DFT (r2SCAN) run on amorphous InGaZnO4 of low density (4.75 g/cm³), Ga atom (neighbours O at 1.82, 1.84, 1.86 and 1.86 Å; nearest metal In at 2.95 Å; 3.3 Å from the defect) at an O vacancy holding one H (charge 0; as H on metal; the missing O was bonded to 2 In and 1 Ga; nearest metals Ga at 1.6 Å, In at 2.3 Å, In at 3.2 Å, Ga at 3.3 Å and In at 3.6 Å) (remark: a learned potential made the glass; this form is never the stable one in HSE06) finished: net s spin on the atom (in its PAW sphere) = 0.004 electrons, net p spin on the atom (in its PAW sphere) = 0.006 electrons, net d spin on the atom (in its PAW sphere) = 0.002 electrons
rev-vdW-DF2 on r2SCAN+rVV10 geometries run on bond-switching model of amorphous SiO2 at normal density, one N2 molecule, most favorable site in one cell, center to nearest glass atom 3.06 Å before insertion, shortest contact after insertion 2.94 Å for N–O (remark: not checked against measurements; the glass is a bond-switching model) finished: solution energy (from the free gas, negative if bound) = -0.24 eV
DFT-PBEsol run on single Cu adatom on the W_0.75Pb_0.25 top layer of W(110) (remark: the same calculation in r2SCAN+rVV10 missed its lab check on metal adatoms; the added element's arrangement is assumed) finished: adsorption energy from the free atom (negative if bound) = -3.577 eV
DFT-PBEsol run on a 6-atom Rh cluster on bare β-Mo2N(001), lowest flat-lying form (remark: the flat form isn't level) finished: shortest Rh-Rh distance within the cluster = 2.58 Å, shortest distance to a surface N atom = 1.92 Å, net Bader charge on the cluster = -2.39 e, net Hirshfeld spin moment on the cluster = 0.0 μB, adhesion energy against the free cluster frozen in this shape (positive if bound) = 23.09 eV
ωB97M-V/C-PCM//B3LYP-D4 run on rupture of the Si–N bond of Si(NHSiH3)2F-NHSiH3 (a molecular model of silicon nitride) by the HF2⁻ anion together with the NH4⁺ cation in water, with 3 extra water molecules treated explicitly, 1 mol L⁻¹ preassembled etchant, via an associative pathway (remark: this method missed its lab check; ωB97M-V's Si-N barriers are far below those from measured etch rates) finished: Gibbs energy barrier at 25 °C (largest rise from the reactants or any minimum reached first) = 57.2 kJ/mol, log10 of the Eyring rate per bond in s⁻¹ (25 °C, 1 mol/L of preassociated etchant) = 2.8
transition-state theory on r2SCAN+rVV10 run on clean (110) surface of molybdenum, reaction [C4H9S]* + Hf(NMe2)4 → NMe2* + [C4H9S]Hf(NMe2)3 (Hf(NMe2)4 = tetrakis(dimethylamido)hafnium) at a full inhibitor layer of butanethiol (bound by BuSH → C4H9S* + ½ H2; 5.9 per nm²), surface cell area 1.54 nm², p = 10 Pa (remark: not checked against measurements; an inhibitor lifts off the surface, over an unknown barrier; from a constrained structure, not a true saddle; with estimated vibrations) finished: log10 of the prefactor of the reaction from the adsorbed state in s⁻¹ (250 °C) = 9.1, log10 of the rate constant of the reaction from the adsorbed state in s⁻¹ (250 °C) = -54.2
HSE06 ΔSCF on r2SCAN+rVV10 geometries run on OH-terminated amorphous Al2O3 (7.2 OH nm⁻²), Cl atom (bonded to Si; accepting an H bond from O) of intact adsorbed SiH2Cl2, θ = 0.90 nm⁻² (remark: its lab check passed, but had no case like this; one small patch, and a learned potential made the glass; the surface is metastable, as it has a lower form; a bond of the surface opens) finished: core-level Cl 2p3/2 binding energy (from the vacuum level of the adsorbate-free surface, calibrated to one measured line) = 204.83 eV
scalar-relativistic LDA run on helium–tungsten neutral-atom pair in isolation, spin-polarized (unrestricted), lowest state found (remark: unlike r2SCAN's) finished: net number of unpaired spins (1.6 Å apart) = 4
r2SCAN+rVV10 run on AlN with 20.8% cation-site Sc doping in the layered-hexagonal (h-BN-type) phase, layers held planar, σ = 0, single SQS configuration, Al38Sc10N48 finished: mean Bader charge of Al = 2.52 e, mean Bader charge of Sc = 1.88 e, mean Bader charge of N = -2.38 e
RPBE ΔSCF on r2SCAN+rVV10 geometries run on pristine iridium (111) substrate, O atom (bonded to 2 O, and to Ir of the surface) of intact adsorbed O3, θ = 0.98 nm⁻² (remark: not checked against measurements; at best metastable, as a reacted form is lower) finished: core-level O 1s binding-energy shift (relative to O bonded to 2 O in gaseous O3, after adding the adsorbate-free surface's work function) = -8.88 eV
HSE06 ΔSCF run on Al2O3 on InGaZn4O7 (both amorphous), O atom (bonded to 2 Al at 1.81 to 1.92 Å and 2 Zn at 1.99 to 2.08 Å; 3.0 Å from the defect's centre; 0.2 Å into the amorphous Al2O3 from the interface) at C on O's site with added H (charge -1; 1.6 Å into the amorphous InGaZn4O7 from the interface) in a stack (remark: atoms' shifts narrowly missed their lab check; one small model of the interface; a lower structure may be missing; includes this model's interface dipole) finished: core-level O 1s binding-energy shift (relative to the mean line inside the amorphous InGaZn4O7 without the defect) = -0.08 eV
rev-vdW-DF2//r2SCAN+rVV10 run on Mo(NtBu)2(NMe2)2 adsorbed on β-Si3N4(0001) with 6.0 NH2 and 6.0 NH per nm², associative (non-dissociative) adsorption at 0.67 nm⁻² (remark: not checked against measurements) finished: adsorption energy (negative if bound) = -0.68 eV
RPBE on rescaled r2SCAN geometries run on RhAl (Pm-3m), B in an interstitial position, minimum-energy position, 2 Rh and 4 Al around B, α-B (rhombohedral) as the reservoir (remark: not checked against measurements) finished: solution energy (without zero-point energy) = 3.58 eV
r2SCAN ΔSCF on r2SCAN+rVV10 geometries run on bare monoclinic HfO2(-111), O atom (bonded to H and C, and to Hf of the surface; donating an H bond to O) of intact adsorbed acetylacetone (enol), coverage 0.76 per nm² (remark: its lab check passed, but had no case like this; at best metastable, as a reacted form is lower) finished: core-level O 1s binding energy (from the vacuum level of the adsorbate-free surface, calibrated to one measured line) = 537.99 eV, core-level O 1s binding-energy shift (relative to the substrate's own line) = 2.51 eV, initial-state part of the O 1s shift (relative to the substrate's own line) = 1.36 eV, final-state (screening) part of the O 1s shift (relative to the substrate's own line) = 1.15 eV
r2SCAN ΔSCF on r2SCAN+rVV10 geometries run on pristine ruthenium (0001) substrate, O atom (bonded to C, and to Ru of the surface) of intact adsorbed CF3COOH, θ = 0.99 nm⁻² (remark: its lab check passed, but had no case like this) finished: core-level O 1s binding energy (from the Fermi level, calibrated to one measured line) = 530.23 eV
ωB97M-V//ωB97X-D3(BJ) run on gas-phase dissociation GaCl3(py) → GaCl3 + pyridine, py: pyridine (remark: not checked against measurements) finished: bond dissociation energy at 0 K = 1.47 eV
hybrid DFT (HSE06) run on Ir on Pt's site beside a vacancy of Se in free-standing monolayer 1T-PtSe2 (remark: may be a broken-symmetry spin state; such sites, shapes and spins missed their lab check) finished: net spin moment (charge -1) = 0.0 μB
optB88-vdW//r2SCAN+rVV10 run on amorphous MoO3 with 4.1 OH per nm² (a model of molybdenum's native oxide), reaction Hf(NMe2)4 → Hf(NMe2)3* + NMe2* (Hf(NMe2)4 = tetrakis(dimethylamido)hafnium) at a full inhibitor layer of ethanol (bound by EtOH + OH* → C2H5O* + H2O; 3.4 per nm²), less one molecule per cell,, 1.46 nm² cell (remark: not checked against measurements; a structure isn't fully relaxed; one patch of a glass that a learned potential made; other bonds change too) finished: reaction energy (from the separated reactants to the adsorbed products) = -2.39 eV
r2SCAN+rVV10 run on Co single atom on pristine 1T-phase HfSe2 monolayer, free-standing (remark: this method missed its lab check) finished: binding energy (at its deepest site, against the free atom, positive if bound) = 3.58 eV, energy relative to the free atom (at the transition state for passing through) = -1.69 eV, energy relative to bulk Co (at its deepest site) = 1.32 eV, energy relative to bulk Co (at the transition state for passing through) = 3.20 eV
hybrid DFT (HSE06) run on hydrogen interstitial (H_i) in amorphous Ga2O3, Fermi level at the conduction band edge, relative to ½H2 (remark: a learned potential made the glass; not checked against measurements) finished: standard deviation over samples of the formation energy at the most stable site (charge +1) = 0.17 eV, standard deviation over samples of the formation energy at the most stable site (charge -1, counting only the hydride at -1) = 0.25 eV
LAK on r2SCAN geometries run on amorphous In-Ga-Zn oxide (In:Ga:Zn = 1:1:2), O atom (bonded to 1 Ga and 3 Zn; 3.98 Å from the defect) at an O vacancy holding one H (charge -1; as H on metal; the missing O was bonded to 1 Ga and 2 Zn; nearest metals Ga at 1.8 Å, Zn at 2.0 Å, Zn at 2.6 Å, Zn at 3.2 Å and Zn at 3.7 Å) (remark: such values missed their lab check; a learned potential made the glass; it may ionize in a larger cell; metals trap two of the electrons, and in HSE06 such forms are almost never as stable as charge +1; includes a lasting rearrangement of the glass) finished: quadrupole coupling C_Q of ¹⁷O = -3.18 MHz
r2SCAN with HSE06 band edges run on zeta-Nb2O5, Ti atom occupying a Nb lattice site (remark: such peaks were too low in GaN; this method missed its lab check on levels) finished: emission peak if radiative (electron capture at charge 0) = 2.16 eV
DFT-PBEsol run on H-covered Si(001)-2×1, band of the wag of SiH2 bonded to two Si (2 modes per cell) at the reacting site before the step H* + H* → H2(g) (with one atom from each of two neighbouring top atoms that aren't dimerised (SiH-H and SiH-H); each site atom also has an outer H), 2.4 nm² cell (remark: not checked against measurements; rough, from few k-points) finished: infrared intensity (per cell, summed over both in-plane directions) = 1600 km/mol
harmonic transition-state theory on r2SCAN+rVV10//rev-vdW-DF2 run on step in which adsorbed AlH(CH3)2F and adsorbed RuF4 react to give adsorbed Al(CH3)2F and adsorbed RuHF4 on Al-terminated RuAl(100) (remark: the same calculation in rev-vdW-DF2 missed its lab check on barriers; the barrier may be too low, as DFT didn't follow the whole path; a much lower path may exist) finished: log10 of the forward rate constant in s⁻¹ (200 °C, per site at unit coverages) = -3.7, log10 of the forward rate constant in s⁻¹ (300 °C, per site at unit coverages) = -0.7, log10 of the forward rate constant in s⁻¹ (400 °C, per site at unit coverages) = 1.3, log10 of the backward rate constant in s⁻¹ (300 °C, per site at unit coverages) = 4.8